| crystal | symmetry | case | lab value | method | remark | result |
|---|---|---|---|---|---|---|
| Zn3SSe2 | Cmc21 | - | - | HSE | - | computed band gap 2.88 eV |
| BaMgPd2Zn2 | P-3m1 | +1% biaxial strain in the (11-20) plane | - | r²SCAN | - | a 4.454 angstrom; cell length c 7.659 angstrom; mass per unit volume 6.442 g/cm³; ⟨d_NN⟩ 2.772 angstrom; shortest Pd–neighbor distance in the first coordination shell 2.554 angstrom; maximum distance from Pd to its first-shell neighbors 2.909 angstrom |
| PrCoCuB2 | F222 | - | - | PET-OMat-S (machine-learned potential) | - | cell volume per atom 13.3 Å3/atom |
| TaTiVSi6 | Fmm2 | - | - | PET-OMAD-S (machine-learned potential) | - | ΔE_f -0.48 eV atom⁻¹ |
| ordered Cd0.25Zn0.75Te | P-4m2 | -0.8% equibiaxial strain in (001) | - | PBEsol+U | - | energy relative to the unstrained structure 0.737 meV atom⁻¹; average in-plane stress (σ_xx + σ_yy)/2 (tensile > 0) -0.475 GPa |
| ScPo | P63/mmc | - | - | optB88-vdW | doubtful | mean magnitude of the group velocity on the Fermi surface 2.166 10⁵ m/s |
| Mg2Sc2N2SO | I4/mmm | - | - | DFT-LDA | - | electron effective mass m* 0.25 m_0 |
| ScNbSn | P4/nmm | - | - | MACE-MPA-0 (machine-learned potential) | - | ΔE_f -0.44 eV atom⁻¹ |
| ZrSnSSe3 | Cm | - | - | GW (G₀W₀@r2SCAN) | - | computed band gap 1.16 eV |
| Rb2LuAgCl6 | Fm-3m | - | - | HSE | without LO-TO splitting | highest phonon wavenumber at q = 0 (without LO–TO splitting) 299 cm^-1 |
| Sn2Si7Ge | Cm | - | - | PET-OMAD-S (machine-learned potential) | - | ΔE_f 0.08 eV atom⁻¹ |
| ordered Sc0.5In0.25Al0.25N | P2/m | uniaxial [100] strain of +2.4% | - | PBEsol on HSE06 bands + SOC | - | electron mobility averaged over all directions at 300 K 118.5 cm2/V·s; electron mobility μ_e in the loading direction at T = 300 K 101.1 cm2/V·s; mean electron mobility transverse to the applied stress at 300 K 127.3 cm2/V·s; Tr(μ_h)/3 at T = 300 K 74.65 cm2/V·s; 300 K mobility of holes in the loading direction 27.89 cm2/V·s; mean transverse hole mobility μ_h (⊥ loading axis, T = 300 K) 98.02 cm2/V·s |
| ordered Hg0.5Mg0.5Se0.75Te0.25 | P-4m2 | - | - | GGA-PBEsol | - | cell volume per atom 28.8 Å3/atom |
| LiInSe2 | R-3m | - | - | LAK | - | cell volume per atom 22.6 Å3/atom |
| ordered Hf0.5Zr0.5V5 | C2/m | -1.6% equibiaxial strain in (001) | - | r2SCAN+SOC | - | computed band gap 0.00 eV |
| CoAsO4 | C2/m | -1.2% biaxial strain in the (100) plane | - | r2SCAN+D3(BJ) | without LO-TO splitting | highest phonon wavenumber at q = 0 (without LO–TO splitting) 706 cm^-1 |
| RhAg | Pm-3m | - | - | TPSS | - | net magnetic moment μ 0.56 μB per atom |
| ZnS | P3m1 | -1% biaxial strain in the (10-10) plane | unstrained ZnS (cubic, F-43m): band gap 3.68 eV (298 K) | GGA-PBEsol | - | computed smallest direct gap 2.119 eV |
| Sr2IrZnC | P4/mmm | - | - | GGA-PBEsol | - | electronic density of states near the Fermi level (within about 0.2 eV) 0.489 states/eV per atom; modulus of rigidity (Hill average) 36.66 GPa; Hill Young's modulus E_H 93.57 GPa; elastic tensor component C11 123.4 GPa; elastic tensor component C12 10.31 GPa; elastic tensor component C13 20.33 GPa |
| Sc3Pt2Zn | P4/mmm | - | - | r²SCAN | - | ΔE_f -1.05 eV atom⁻¹ |
| Co2Zn2Ge | P-3m1 | - | - | GGA-PBEsol | - | K_0 151 GPa |
| Al2PAsO8 | Cmmm | - | - | PET-MAD-S 1.6 (machine-learned potential) | - | softest optical mode frequency at q = 0 (negative if unstable) 197.1 cm^-1 |
| Hf2TiZr6Ag3 | Cmmm | - | - | r²SCAN | - | cell volume per atom 21.0 Å3/atom |
| YTaN2O | Fmm2 | - | - | r²SCAN | - | electron effective mass m* 0.47 m_0 |
| Ba2BiNbO6 | R-3 | +2% equibiaxial strain in (0001) | - | r²SCAN | doubtful: two programs disagree under PBEsol | softest optical mode frequency at q = 0 (negative if unstable) -92.02 cm^-1 |
| BaLaNi2P2 | P-3m1 | - | - | SevenNet-l3i5 (machine-learned potential) | without LO-TO splitting | highest phonon wavenumber at q = 0 (without LO–TO splitting) 266 cm^-1 |
| CaY2InS | P4/mmm | - | - | HSE | without LO-TO splitting | highest phonon wavenumber at q = 0 (without LO–TO splitting) 426 cm^-1 |
| YIn2S3 | P-3m1 | - | - | WC | without LO-TO splitting | highest phonon wavenumber at q = 0 (without LO–TO splitting) 256 cm^-1 |
| TaAg2Ga3 | P4mm | - | - | r²SCAN | doubtful | electronic density of states near the Fermi level (within about 0.2 eV) 0.401 states/eV per atom |
| Al6AsPS4 | C2/m | on the lattice of Sc6AsPS4 | - | r²SCAN | - | softest optical mode frequency at q = 0 (negative if unstable) -59.06 cm^-1 |
| ordered Mg0.25Hg0.25Zn0.5S | R3m | - | - | r²SCAN | without LO-TO splitting | highest phonon wavenumber at q = 0 (without LO–TO splitting) 381 cm^-1 |
| NiMoP2 | P6_3/mmc | - | - | GGA-PBEsol | - | phonon contribution to the basal-plane electrical resistivity at 300 K 20.69 micro-ohm cm; c-axis ρ_e-ph at 300 K 20.12 micro-ohm cm; λ_ep 0.258; average distance an electron travels between collisions at 300 K 10.93 nm |